amorphous Si81N14O5 (2.511 g/cm3)
functional: r2SCAN+rVV10
remark: a learned potential made the glass
Young's modulus: 136 GPa
mean coordination: 3.75
mean bond length: 2.184 Å
formation energy: -0.226 eV/atom
pressure: 1.1 GPa

amorphous Hf0.5Lu0.39Si0.11O0.775N0.687
functional: r2SCAN+rVV10
remark: a learned potential made the glass
density: 9.148 g/cm³
Young's modulus: 146 GPa
mean coordination of the cations: 5.60
mean bond length: 2.157 Å
formation energy: -2.68 eV/atom

amorphous Si58Al29Y13 oxide
functional: r2SCAN
remark: a learned potential made the glass
static dielectric constant: 6.11

amorphous (In2O3)0.546(Al2O3)0.306(SiO2)0.148
functional: r2SCAN
remark: a learned potential made the glass
static dielectric constant: 12.4

amorphous Hf0.58La0.28Al0.14O1.534N0.17
functional: r2SCAN
remark: a learned potential made the glass
static dielectric constant: 20.3

amorphous La0.51Al0.49O1.225N0.183
functional: r2SCAN
remark: a learned potential made the glass
static dielectric constant: 19.1

amorphous Ge23Sb39Se38
functional: r2SCAN
remark: a learned potential made the glass
static dielectric constant: 28.6

amorphous (Al2O3)0.5(Sc2O3)0.318(SiO2)0.182
functional: r2SCAN with HSE06's shift
remark: a learned potential made the glass
calculated Tauc gap: 5.94 eV
refractive index at 633 nm: 1.789

amorphous Zr59Ta34Al7 oxide
functional: r2SCAN
remark: a learned potential made the glass
static dielectric constant: 19.2

amorphous Al0.81Hf0.19O1.389N0.137
functional: r2SCAN+rVV10
remark: a learned potential made the glass
density: 4.719 g/cm³
Young's modulus: 161 GPa
mean coordination of the cations: 4.83
mean bond length: 1.886 Å
formation energy: -3.14 eV/atom

amorphous (SnO2)0.889(In2O3)0.072(Ga2O3)0.039
functional: r2SCAN with HSE06's shift
remark: a learned potential made the glass
refractive index at 633 nm: 2.095

amorphous Zn71Si29 oxide
functional: r2SCAN+rVV10
remark: a learned potential made the glass
density: 4.464 g/cm³
Young's modulus: 89.6 GPa
mean coordination of the cations: 4.16
mean bond length: 1.889 Å
formation energy: -2.11 eV/atom

amorphous Ge26Se57S17
functional: r2SCAN+rVV10
remark: a learned potential made the glass
density: 3.849 g/cm³
Young's modulus: 14.0 GPa
mean coordination: 2.52
mean bond length: 2.338 Å
formation energy: -0.165 eV/atom

amorphous (ZrO2)0.427(SiO2)0.292(HfO2)0.24(La2O3)0.042
functional: r2SCAN
remark: a learned potential made the glass
static dielectric constant: 17.8

Fe62B19P19 glass
functional: r2SCAN
remark: a learned potential made the glass
density: 6.667 g/cm³
mean coordination: 11.1
mean bond length: 2.429 Å
formation energy: -0.0896 eV/atom

amorphous Si58C19O7H16 (2.292 g/cm3)
functional: r2SCAN
remark: a learned potential made the glass
static dielectric constant: 11.6

amorphous Ti50La41Zr9 oxide
functional: r2SCAN
remark: a learned potential made the glass
static dielectric constant: 23.9

amorphous (La2O3)0.471(MgO)0.426(SiO2)0.103
functional: r2SCAN+rVV10
remark: a learned potential made the glass
density: 5.467 g/cm³
Young's modulus: 80.7 GPa
mean coordination of the cations: 5.74
mean bond length: 2.327 Å
formation energy: -3.41 eV/atom

amorphous (HfO2)0.467(La2O3)0.167(Y2O3)0.167(TiO2)0.2
functional: r2SCAN with HSE06's shift
remark: a learned potential made the glass
calculated Tauc gap: 4.67 eV
refractive index at 633 nm: 2.075

amorphous Ge47Te23Se30
functional: r2SCAN with HSE06's shift
remark: a learned potential made the glass; this method failed a lab check: Tauc gap, between like materials
calculated Tauc gap: 0.641 eV

amorphous Si28Sb9Te63
functional: r2SCAN with HSE06's shift
remark: a learned potential made the glass; this method failed a lab check: Tauc gap, between like materials
calculated Tauc gap: 1.14 eV

amorphous Ta62Si23B8Ni7
functional: r2SCAN
remark: a learned potential made the glass
density: 13.09 g/cm³
mean coordination: 11.8
mean bond length: 2.810 Å
formation energy: -0.240 eV/atom

amorphous Hf59Sc25Lu16 oxide
functional: r2SCAN
remark: a learned potential made the glass
static dielectric constant: 17.4

amorphous Al39B32Si18K11 oxide
functional: r2SCAN
remark: a learned potential made the glass
static dielectric constant: 5.74